DFT results

DFT (r2SCAN) gives monoclinic C4SiGe5 (Cm) a lowest optical-branch frequency at the BZ center (negative for an imaginary mode) of 106.0 cm-1.
DFT (r2SCAN) predicts that rhombohedral TeSeO6 (R-3) (ε = +2.4% along [0001], all other strain components zero) has a lowest optical-branch frequency at the BZ center (negative for an imaginary mode) of 223.9 cm-1, a direction-averaged optical dielectric constant of 5.592 and a polarization-averaged long-wavelength refractive index of 2.365.
DFT (PBEsol) predicts that wurtzite CdO has a lowest optical-branch frequency at the BZ center (negative for an imaginary mode) of 55.00 cm-1.
DFT (r2SCAN) predicts that orthorhombic B4PAsSb2 (Amm2) has a lowest optical-branch frequency at the BZ center (negative for an imaginary mode) of 100.9 cm-1, a direction-averaged lattice contribution to the thermal conductivity at 300 K of 159.9 W m-1 K-1 and a direction-averaged lattice contribution to the thermal conductivity at 300 K with every element isotopically pure of 192.1 W m-1 K-1.
DFT (PBEsol) predicts that RuO2 (P42/mnm) (-2.25% biaxial strain in the (001) plane) has a lowest optical-branch frequency at the BZ center (negative for an imaginary mode) of 166.5 cm-1.
optB88-vdW gives 1T-PtSe2 (P-3m1) (+1.5% shear strain between [11-20] and [0001]) a lowest optical-branch frequency at the BZ center (negative for an imaginary mode) of 161.1 cm-1.
hybrid DFT (HSE06) gives monoclinic Cu4Hg2SiGeS8 (Pm) (ε = +1% along [100], all other strain components zero) a lowest optical-branch frequency at the BZ center (negative for an imaginary mode) of 36.91 cm-1.
optB86b-vdW predicts that cubic MgY3N (Pm-3m) has a lowest optical-branch frequency at the BZ center (negative for an imaginary mode) of 115.5 cm-1.